First-principles data

[r2SCAN, averaged at 300 K] Re6Ba16O37 (C2/m): avg. mh* = 1.58 mₑ
[r2SCAN+rVV10, averaged at 300 K] ZrGeTe3Se (P2_1/m): avg. mh* = 0.57 mₑ
[r2SCAN+rVV10, averaged at 300 K] Rb2TeSe2 (Cmc2_1): avg. mh* = 1.30 mₑ
[r2SCAN, averaged at 300 K] BaZnSnS4 (I-4): avg. mh* = 1.79 mₑ
[a calculation of effective masses (r2SCAN on HSE06's structure, without spin-orbit coupling)] SrCdSnO4 (P2/m): avg. mh* = 3.12 mₑ, m*_DOS,e = 0.30 mₑ, smallest principal value of the conduction-band effective mass tensor = 0.28 mₑ, electron effective mass in the heaviest direction = 0.33 mₑ, CB to CB+1 separation ΔE at the CBM k-point = 2.19 eV, hole DOS mass = 5.03 mₑ
[r2SCAN+rVV10, averaged at 300 K] Lu2SrPo4 (P2/m): avg. mh* = 0.35 mₑ
[a calculation of effective masses (r2SCAN on HSE06+D3's structure, without spin-orbit coupling)] ordered SnSe0.5S0.5 (Pmc2_1): avg. mh* = 0.37 mₑ, m*_DOS,e = 0.51 mₑ, smallest principal value of the conduction-band effective mass tensor = 0.14 mₑ, electron effective mass in the heaviest direction = 0.58 mₑ, CB to CB+1 separation ΔE at the CBM k-point = 0.93 eV, hole DOS mass = 0.67 mₑ
[a calculation of effective masses (r2SCAN on HSE06+D3's structure, without spin-orbit coupling)] ordered Hg0.5Zn0.5I2 (P2_1/m): avg. mh* = 0.99 mₑ, m*_DOS,e = 0.26 mₑ, smallest principal value of the conduction-band effective mass tensor = 0.23 mₑ, electron effective mass in the heaviest direction = 0.34 mₑ, CB to CB+1 separation ΔE at the CBM k-point = 0.66 eV, hole DOS mass = 2.03 mₑ
[r2SCAN+rVV10, averaged at 300 K] AlBiBr6 (P-1): avg. mh* = 5.15 mₑ
[r2SCAN, averaged at 300 K] rhombohedral pyrochlore Zn2La3Sb3O14: avg. mh* = 1.66 mₑ
[r2SCAN, averaged at 300 K] zinc-blende cobalt(II) oxide: avg. mh* = 3.32 mₑ
[r2SCAN, averaged at 300 K] ordered In0.5Ga0.5S (P6_3mc): avg. mh* = 0.62 mₑ
[r2SCAN, averaged at 300 K] AgP8I (Pm): avg. mh* = 0.37 mₑ
[a calculation of effective masses (r2SCAN on HSE06+D3's structure, without spin-orbit coupling)] AgCsTe (Pnma): avg. mh* = 0.50 mₑ, m*_DOS,e = 0.15 mₑ, smallest principal value of the conduction-band effective mass tensor = 0.12 mₑ, electron effective mass in the heaviest direction = 0.24 mₑ, CB to CB+1 separation ΔE at the CBM k-point = 0.20 eV, hole DOS mass = 0.51 mₑ
[r2SCAN+rVV10, averaged at 300 K] RbNbS2 (R3m): avg. mh* = 0.51 mₑ
[r2SCAN, averaged at 300 K] α-quartz SiO2 (P3221): avg. mh* = 4.84 mₑ
[r2SCAN+rVV10, averaged at 300 K] CrRbI3 (C2/c): avg. mh* = 4.05 mₑ
[PBE, averaged at 300 K] KCuZrS3 (Cmcm): avg. mh* = 0.655 mₑ
[r2SCAN+rVV10, averaged at 300 K] AsSeI (P2_1/c): avg. mh* = 2.11 mₑ
[r2SCAN+rVV10, averaged at 300 K] ordered Mg0.5Zn0.5Te (I-42d): avg. mh* = 0.70 mₑ
[r2SCAN+rVV10, averaged at 300 K] Au3CsS2 (P-3m1): avg. mh* = 0.58 mₑ
[r2SCAN, averaged at 300 K] potassium hexahydridoplatinate (K2PtH6) (Fm-3m): avg. mh* = 4.23 mₑ
[r2SCAN, averaged at 300 K] V8Tl7Rb9O28 (P3m1): avg. mh* = 0.99 mₑ
[a calculation of effective masses (r2SCAN on HSE06's structure, without spin-orbit coupling)] NaLaSe2 (R-3m): avg. mh* = 1.42 mₑ, m*_DOS,e = 1.55 mₑ, smallest principal value of the conduction-band effective mass tensor = 0.65 mₑ, electron effective mass in the heaviest direction = 0.65 mₑ, CB to CB+1 separation ΔE at the CBM k-point = 1.09 eV, hole DOS mass = 4.42 mₑ